With r²SCAN, we obtain for SnTiHfC (P-3m1, no. 164) a shear modulus of 89.5 GPa, a Young's modulus of 222 GPa, a Poisson ratio of 0.24, a density of 9.19 g/cm³, a hydrostatic bulk modulus of 141 GPa and a universal anisotropy index of 0.24. With r²SCAN, we obtain for Al$_2$AsS$_4$ (P4/nnc, no. 126) a mean Bader basin volume (Al) of 5.2 Å³, a mean Bader basin volume (As) of 20.8 Å³ and a mean Bader basin volume (S) of 30.6 Å³. With HSE06, we obtain for CrV3O10 (P-4m2) a sizes of the largest moments within atomic spheres (Cr) of 0.75 μB. With r2SCAN+U, we obtain for Pu$_3$Tl$_5$O$_{12}$ (P-62m, no. 189) a calculated band gap with spin-orbit coupling of 0.00 eV. With r2SCAN+rVV10, we obtain for Rb2NpSnTe4 (P2/m) a formation energy of -1.0 eV/atom. With r2SCAN+rVV10, we obtain for SnPt$_2$O$_6$ (C2/m, no. 12) an elastic constant (C11) of 155 GPa, an elastic constant (C12) of 74.9 GPa, an elastic constant (C13) of 105 GPa, an elastic constant (C22) of 392 GPa, an elastic constant (C23) of 59.9 GPa and an elastic constant (C33) of 144 GPa. Calculations on Mo$_3$W$_3$B$_4$ (Amm2, no. 38) with r²SCAN yield an elastic constant (C11) of 543 GPa, an elastic constant (C12) of 219 GPa, an elastic constant (C13) of 222 GPa, an elastic constant (C22) of 557 GPa, an elastic constant (C23) of 230 GPa and an elastic constant (C33) of 549 GPa. With r²SCAN, we obtain for Sn$_3$AuMg$_4$ (P4/mmm, no. 123) a permittivity at 633 nm (ε1) of -25 and a permittivity at 633 nm (ε2) of 15.